First-principles data

| Crystal | Symmetry | System | Method | Remark | Result |
|---|---|---|---|---|---|
| dissociative electron ionisation of an isolated GeF2Br2 molecule giving neutral GeFBr2, F⁺ and 2 outgoing electrons | - | - | CCSD(T)//ωB97X-D3(BJ) | not checked against measurements | thermochemical threshold energy at 0 K 22.52 eV |
| bare TiN(100) | - | surface Ti atom (bonded to 5 N, and to O of the adsorbate; 0.2 Å above the adsorbate-free surface's top heavy atom) beside intact adsorbed OH, coverage 0.86 per nm² | PBEsol ΔSCF on r²SCAN+rVV10 geometries | its lab check passed, but had no case like this | core-level Ti 2p3/2 binding-energy shift (relative to the substrate's own line) 0.73 eV |
| single interstitial Al atom in a-TiSi2O6 | - | charge state q = +3, electron chemical potential at midgap, average over the cells' most stable sites | DD-PBE0 on r²SCAN geometries | not checked against measurements; a learned potential made the glass | solution energy (against a free Al atom) -7.06 eV |
| Ga1 In1 O4 Zn1 | #10 | interstitial Ga, no cation disorder, net spin moment 1 μB in charge state +2 and 0 μB in charge state +1, charge state +2 being a metastable configuration | HISS | one charge is never the lowest (negative U); the same atoms are lower as another defect; such values missed their lab check | emission width at 0 K (hole capture at charge +1) 0.57 eV |
| pristine GaN(10-10) | - | etch step CF4(g) → CF3 (on 1 Ga and 1 N) + F (on 1 Ga) (CF4 breaking its C-F bond), periodic slab with a lateral area of 0.99 nm² | r²SCAN+rVV10 | not checked against measurements | activation barrier (from the adsorbed state) 1.69 eV; transition-state energy (relative to the separated reactants) 1.37 eV; reverse barrier 4.26 eV; overall barrier (largest rise from any state to a later one) 1.69 eV |
| surface reaction CHCCHC_ads → CCHCC_ads + H_ads on IrAl(110), Al/Ir termination | - | - | harmonic transition-state theory on RPBE//rev-vdW-DF2 | a much lower path may exist | log10 of the forward rate constant in s⁻¹ (200 °C) 2.6; log10 of the forward rate constant in s⁻¹ (300 °C) 4.6; log10 of the forward rate constant in s⁻¹ (400 °C) 6.0; log10 of the backward rate constant in s⁻¹ (300 °C, per site at unit coverages) 5.3 |
| gas-phase dissociative electron attachment e⁻ + HfH(NMe2)2 → Hf(NMe2)2⁻ + H | - | - | PBE0-D3(BJ)//ωB97X-D3(BJ) | not checked against measurements | thermochemical threshold energy at 0 K 2.96 eV |
| β-Si3N4(0001) with 6.0 NH2 and 6.0 NH per nm² | - | surface N atom (bonded to 2 H and Si, and to Hf of the adsorbate; donating an H bond to N; level with the adsorbate-free surface's top heavy atom; one of 2 alike) beside the adsorbed product of the step Hf-N-H* + WF6 → Hf-N-WF5* + HF (earlier: HfCl4 binds at N-H and loses Cl as HCl, then NH3 replaces the grafted group's Cl with NH2, releasing HCl (three times)), coverage 0.67 per nm² | r²SCAN on r²SCAN+rVV10 geometries | the product may have lower forms | Bader charge of N (ground state) -1.64 e; Bader charge of N (with the core hole, counting its charge) -1.43 e; range of the initial-state N 1s shifts over the like atoms (highest less lowest) 0.11 eV |
| Ru | #194 | unsupported nanowire of diameter 0.8 nm with its axis along [2-1-10], made, 10 atoms per period | PBEsol + non-self-consistent spin-orbit coupling on rescaled r²SCAN geometries | functionals differ widely on its moments | density of states at the Fermi level 1.54 states/(eV atom) |
| H-terminated Si(100)-(2×1) with one H per dimer atom | - | reaction Si-H* + CoCp2 → Si-Co(C5H5)* + CpH (ligand exchange on a hydrogen-ended surface), 1.18 nm² slab cell | rev-vdW-DF2//r²SCAN+rVV10 | not checked against measurements; a spin crossing wasn't calculated; its electronic state is in doubt | overall barrier (largest rise from any state to a later one, desorption included) 2.05 eV |
| monoclinic HfO2 | - | defect pair of Sn substituting for Hf and interstitial N, charge -1, on the O site with 3 Hf at 2.04 to 2.14 Å, atom: Sn with 1 N at 2.06 Å and 6 O at 2.07 to 2.29 Å, part of the defect | PBEsol ΔSCF on r²SCAN geometries | such values missed their lab check, which had only other elements | core-level Sn 3d binding-energy shift (relative to Sn on Hf's site at charge 0) -0.39 eV |
| Mn-doped polar orthorhombic HfO2 (Pca2₁) with Mn on 3.12% of cation sites and charge-compensating vacancies on 1.56% of O sites | - | cell relaxed to zero stress, single Hf31MnO63 SQS, lowest-energy polarization inversion path found with no imposed uniformity, 32 f.u. | r²SCAN | not checked against measurements | switching barrier 59.2 meV per formula unit |
| tungsten (110) (clean starting surface, added fluorine coverage 7.1 nm⁻²) | - | recoil ejection of F from the surface, outward normal impulse on an outermost fluorine atom bound to the surface via 2 tungsten neighbors, 0.85 nm² simulation cell at 0 K | r²SCAN+rVV10 on r²SCAN geometries | the same calculation in r2SCAN missed its lab check on differences between elements' cohesive energies | frozen-atom removal energy (to take neutral F far away with every atom frozen) 5.36 eV |
| the gas-phase reaction SiH3(NEt2) + NH3 → SiH2(NH2)(NEt2) + H2 | - | - | PBE0-D3(BJ) | - | reaction enthalpy at 298 K -50.8 kJ/mol; reaction entropy at 298 K and 1 bar -34 J/(mol K) |
| surface reaction SiH2Cl_ads → SiH2_ads + Cl_ads on single-crystal Mo(321) | - | - | optB88-vdW//rev-vdW-DF2 | the same calculation in rev-vdW-DF2 missed its lab check; further bonds break past the saddle | activation barrier from the adsorbed reactant 0.15 eV |
| the gas-phase dissociation Ir(EtCp)2 → Ir(EtCp) + EtCp | - | - | r²SCAN-D4//ωB97X-D3(BJ) | not checked against measurements | bond dissociation energy at 0 K 4.41 eV |
| RuO4 on fluorinated α-Al2O3(0001), bridging F density 15.3 × 10¹⁴ cm⁻² | - | non-dissociative adsorption, θ = 0.73 nm⁻² | RPA+rSE@PBEsol//r²SCAN+rVV10 | not checked against measurements | adsorption energy (negative if bound) -0.28 eV |
| Si–Cl bond cleavage in SiCl3-Cl by F⁻ in aqueous solution | - | explicit solvation by 3 further H2O, 1 mol dm⁻³ etchant, by an associative mechanism | ωB97M-V/SMD//B3LYP-D4 | this method missed its lab check; the change with temperature is unreliable; rough, as its top isn't a saddle | Gibbs energy barrier at 80 °C (largest rise from the reactants or any minimum reached first) 48.9 kJ/mol; log10 of the Eyring rate per bond in s⁻¹ (80 °C, 1 mol/L of etchant) 5.6 |
| aqueous equilibrium [VOCl(OH)(H2O)3]⁺ + Cl⁻ + H⁺ ⇌ [VOCl2(H2O)3]⁺ + H2O | - | - | ωB97M-V/SMD//B3LYP-D4 with no outer waters and a literature proton hydration energy | not checked against measurements, and ωB97M-V/SMD's mean absolute error on binding constants is 8.1 log units | log10 of the equilibrium constant at 25 °C -3.8; standard Gibbs energy of reaction at 25 °C 21.5 kJ/mol |
| low-quartz SiO2 (0001) surface covered with geminal silanols at 9.7 OH groups per nm² | - | etch step (*O)Si(OH)3 + H2O(g) + NH3(g) → *OH + NH3(g) + Si(OH)4(g) (H2O breaking the last Si-O back bond, with NH3 as the proton's relay; once the site has reacted with 1 H2O), periodic slab with a lateral area of 1.44 nm² | HSE06-D3(BJ)//r²SCAN+rVV10 with a CCSD(T) cluster correction | r2SCAN+rVV10 missed its lab check on barriers | activation barrier (from the adsorbed state) 0.95 eV; transition-state energy (relative to the separated reactants) -0.15 eV |
| gas-phase reaction GaEt3 + H2S → GaEt2(SH) + C2H6 | - | - | transition-state theory on CCSD(T)//PBE0-D3(BJ) | not checked against measurements; the barrier from the reactants' complex may be much higher | log10 of the rate per molecule in s⁻¹ under 100 Pa of the co-reactant (200 °C) -2.6; log10 of the rate per molecule in s⁻¹ under 100 Pa of the co-reactant (300 °C) -1.7; log10 of the rate per molecule in s⁻¹ under 100 Pa of the co-reactant (400 °C) -1.0 |
| gas-phase dissociative ionization e⁻ + SiMeF → SiF⁺ + CH3 + 2 e⁻ | - | - | ωB97M-V//ωB97X-D3(BJ) | not checked against measurements | thermochemical threshold energy at 0 K 10.44 eV |
| zinc-blende AlP | #216 | Ti substituting for Al, defects of charge +1, ignoring scattering from mobile carriers | PBEsol (partly with r²SCAN force constants) + T-matrix and Boltzmann transport | the same calculation in r2SCAN missed its lab check on dopants that give free carriers; the defect's scattering is probably a little low | threshold defect concentration (lowering the lattice thermal conductivity at 300 K by 10%) 1e+19 cm⁻³; threshold defect concentration (lowering the lattice thermal conductivity at 300 K by 50%) 1.6e+20 cm⁻³ |
| single gas-phase pair of neutral He and Sc atoms | - | lowest state found, head-on (180° c.m. scattering), c.m. energies | scalar-relativistic r²SCAN | not checked against measurements | distance of closest approach (at 1 eV) 1.711 Å; distance of closest approach (at 3 eV) 1.408 Å; distance of closest approach (at 10 eV) 1.115 Å; distance of closest approach (at 30 eV) 0.835 Å; distance of closest approach (at 100 eV) 0.551 Å; distance of closest approach (at 300 eV) 0.3665 Å |
| the aqueous cleavage of the Si-N bond of SiH(NH2)2-NHSiH3 (a cluster model of hydrogen-rich nitride or polysilazane) by HF2⁻ | - | 3 further explicit waters, etchant at 1 mol/L, an alternative to the lowest path found, associative path | LC-ωPBE-D3(BJ)/SMD//B3LYP-D4 | this method missed its lab check; ωB97M-V's Si-N barriers are far below those from measured etch rates | Gibbs energy barrier at 25 °C (largest rise from the reactants or any minimum reached first) 83.5 kJ/mol |
| Nb1 Si2 | #180 | randomly distributed substitutional Si on Nb sites, c = 3.2/100 per lattice site, or 10% relative to Nb sites only | GGA-PBEsol | many defects may have changed form on relaxing | density of states at the Fermi level 0.34 states/(eV atom) |
| amorphous In-Zn oxide (In:Zn = 1:1) | - | In atom (neighbours O at 2.05, 2.14, 2.17, 2.23 and 2.42 Å; H at 2.12 Å; nearest metal Zn at 3.03 Å; 2.12 Å from the defect) at an O vacancy holding two H (charge +1; as two H on metals; the missing O was bonded to 2 In and 1 Zn; nearest metals Zn at 1.8 Å, In at 2.1 Å, In at 2.2 Å, In at 3.2 Å and In at 3.4 Å) | r²SCAN | a learned potential made the glass; the structure isn't a minimum in HSE06; this method's Ga and In couplings were 30 to 70% too small in two measured radicals; the isotropic part lacks core polarization; this form is never the stable one in HSE06 | isotropic ¹¹⁵In hyperfine coupling -55.6 MHz; principal ¹¹⁵In hyperfine value (smallest in size) -52.9 MHz; principal ¹¹⁵In hyperfine value (middle in size) -55.7 MHz; principal ¹¹⁵In hyperfine value (largest in size) -58.1 MHz |
| N dangling bond (backed by three Ga) near the interface of Al2O3 on Al0.25Ga0.75N(0001) | - | 1.0 Å into the Al0.25Ga0.75N from interface 2, the N face, (000-1), of Al0.25Ga0.75N against Al2O3, total charge +1, reaction: among the atoms of N-H + H on an anion, a step that breaks N-H and O-H and forms N-H and O-H | r²SCAN | one path at one site in one model; not checked against measurements | reaction energy (final less initial state) 0.00 eV |
| Ni2Si | Pnma | Ni-Si divacancy | RPBE + transition-state theory with r²SCAN vibrations | the same calculation in r2SCAN missed its lab check on diffusion in compounds; a lower path may exist | log10 of the defect's own diffusion coefficient in cm²/s at 300 °C (along a) -10.3 |
| gas-phase reaction HfCp2(NMe2)2 → HfCp2H(NMe2) + MeN=CH2 | - | - | r²SCAN-D4//PBE0-D3(BJ) | not checked against measurements | reaction enthalpy at 298 K 154.4 kJ/mol |
| In1 P1 | #216 | interstitial-type Frank partial dislocation, (111) stacking fault bounded by 1/3⟨111⟩ partials running along ⟨110⟩, minimum-energy core found, arrayed dipoles with a core-to-core spacing of 21 Å | r²SCAN | the same calculation in HSE06 missed its lab check; the cell has little or no gap, so it may not be converged | highest filled level above the bulk valence band (over both cores, with a bulk gap of 1.03 eV) 0.79 eV; lowest empty level above the bulk valence band (over both cores, with a bulk gap of 1.03 eV) 0.85 eV |
| carbon in place of silicon close to where SiO2 meets the polar surfaces of the 4H polytype of SiC | - | 4H-SiC(000-1)/SiO2, C face, interface 2, 1.4 Å inside the SiC, site coordination 4 C | HSE | one site in one model; this method missed its lab check | effective correlation energy U (charge 0) 3.70 eV |